Simulation summary

1. BaMgCu2 intermetallic (P63/mmc, No. 194), (10-10)-oriented surface, 7.8 Å film: HSE work function 2.86 eV
2. Mn3Co3Si2 (manganese cobalt silicide) (R3m, No. 160), (11-20)-oriented surface, 5.9 Å film: r²SCAN work function 4.51 eV
3. Hf2ZnC (hafnium zinc carbide), (10-10)-oriented film, about 8 Å thick (on the ordered crystal's own axes), with In for the outermost Zn: HSE work function 3.96 eV
4. Y2Ni2Ga (Immm), (010) surface, 5.3 Å film: HSE work function 3.47 eV
5. TiTaMoAl intermetallic (P4mm, No. 99), (110)-oriented surface, 9.2 Å film: rev-vdW-DF2 work function 5.06 eV
6. YPdNiIn intermetallic, (110)-oriented film, about 9 Å thick, with Pb for the outermost In: HISS+SOC work function 3.32 eV
7. Ti2Ge (titanium germanide) (I4/mmm, No. 139), (001)-oriented surface, 14.3 Å film: r²SCAN work function 3.62 eV
8. TiPdAu (I4mm), (110) surface, 9.4 Å film: DFT-LDA work function 4.91 eV
9. PtPd3P (platinum palladium phosphide) (C2/m, No. 12), (110)-oriented surface, 10.6 Å film: r²SCAN work function 4.69 eV
10. SrPtIn4 intermetallic (Cmcm, No. 63), (110)-oriented surface, 4.4 Å film: WC work function 3.39 eV
11. UWC2 (uranium tungsten carbide) (Pnma, No. 62), (001)-oriented surface, 5.5 Å film: r2SCAN+D3(BJ) work function 4.90 eV
12. IrNi2Sb6 (iridium nickel antimonide) (P-31m, No. 162), (10-11)-oriented surface, 11.3 Å film: optPBE-vdW work function 4.74 eV
13. VNi intermetallic (P4/mmm, No. 123), (110)-oriented surface, 10.6 Å film: DFT-LDA work function 4.55 eV
14. Mg3La2Zn3 intermetallic (R3m, No. 160), (11-20)-oriented surface, 12.5 Å film: r2SCAN+SOC work function 3.44 eV
15. CaMnRhP2 (I-4m2), (100) surface, 7.9 Å film: MS-B86bl (remark: doubtful) work function 3.76 eV
16. Fe5Co3Pd2 intermetallic (P4/mmm, No. 123), (101)-oriented surface, 8.1 Å film: r²SCAN work function 4.11 eV
17. CoNi2Au3Sn6 (C2/m), (100) surface, 19.0 Å film: r2SCAN+rVV10 work function 4.71 eV
18. Rh3Sn intermetallic (Pm-3m, No. 221), (111)-oriented surface, 4.5 Å film: r²SCAN work function 4.65 eV
19. ScTiGe4 (scandium titanium germanide), (010)-oriented film, about 9 Å thick (on the ordered crystal's own axes), with Y for the outermost Sc: GGA-PBEsol work function 4.16 eV
20. Ti5Ni3 intermetallic (P4/mmm, No. 123), (110)-oriented surface, 10.5 Å film: HISS work function 3.93 eV
21. Mn3Ga4 intermetallic (R-3m, No. 166), (0001)-oriented surface, 13.0 Å film: HISS (remark: doubtful) work function 5.11 eV
22. IrNiSi (iridium nickel silicide) (P4/nmm, No. 129), (100)-oriented surface, 12.2 Å film: GGA-PBEsol work function 5.21 eV
23. Mg3Y3Au2Cu (P-62m), (10-10) surface, 19.6 Å film: WC work function 2.59 eV
24. VCoGe (vanadium cobalt germanide) (Pnma, No. 62), (100)-oriented surface, 14.9 Å film: BEEF-vdW work function 4.18 eV